Simulation summary

| Compound | System | Theory | Remark | Result |
|---|---|---|---|---|
| SbH⁺ + F + 2e⁻ channel in electron ionization of gaseous SbHF | - | CCSD(T)//ωB97X-D3(BJ) | not checked against measurements | thermochemical threshold at 0 K 12.82 eV |
| molybdenum-doped P6₃mc ZnO with 2.08% substitution on the zinc sublattice (8.8×10²⁰ dopant atoms/cm³) | non-SOC calculation, ordered array of neutral impurities, host at its undoped r2SCAN lattice constants | TASK on r²SCAN geometries | the same calculation in HSE06 missed its lab check | increase in the optical gap ΔE_g,opt (undoped host, rigid bands, equal electron density) 1.584 eV; optical effective mass of the undoped host in the rigid-band approximation at the same electron concentration 0.506 m_e; unscreened plasmon energy of the undoped host at matched electron density in the rigid-band approximation (RBA) 2.19 eV |
| 4H-SiC | Rh interstitial, total magnetic moment 2 μB for q = +1 and 1 μB for q = 0, metastable configuration at q = +1 | HISS | - | generalized coordinate change ΔQ, charge states +1/0 3.79 amu^½ Å; ΔR_max between charge states +1 and 0 0.53 angstrom |
| the gas-phase dissociative electron attachment e⁻ + MnF3 → MnF2 + F⁻ | - | r²SCAN-D4//ωB97X-D3(BJ) | not checked against measurements | thermochemical threshold at 0 K 0.32 eV |
| gas-phase dissociation SnHEt⁺ → SnEt⁺ + H | - | ωB97M-V//ωB97X-D3(BJ) | not checked against measurements | energy of dissociation at 0 K 1.42 eV |
| ferroelectric orthorhombic HfO2 | O self-interstitial, charge -1, spin 1/2, about C1 symmetry, nucleus: O with 3 Hf at 2.03 to 2.18 Å, 2.37 Å from the atom with the most spin | r²SCAN on HSE06 geometries | this charge is never the stable one; the electron may be partly the host's own; in a test radical the isotropic part was over 25% off the all-electron value | isotropic hyperfine parameter a for ¹⁷O -4.65 MHz; anisotropic part b of the ¹⁷O hyperfine interaction (A∥ = a_iso + 2b) -3.53 MHz |
| cyclo[CH2CHCHCHCHCHCHCH] adsorbed on Si-terminated PtSi(011) (axes b < a < c) | - | rev-vdW-DF2 | this method missed its lab check | E_f (vs. CH4(g), H2(g)) 7.57 eV |
| protolytic elimination of HF from MoF6 + HCl to form MoClF5 in the gas phase | - | CCSD(T)//ωB97X-D3(BJ) | the same calculation in ωB97M-V missed its lab check on transition metals' reaction enthalpies | ΔH_rxn at 298 K 25.5 kJ/mol |